First-principles data

Within DFT (r2SCAN), La4IrSn2 [C2/m] is found to have a colour CIELAB (L*) of 74, a colour CIELAB (a*) of 3, a colour CIELAB (b*) of 2 and a colour CIELAB (C*) of 4.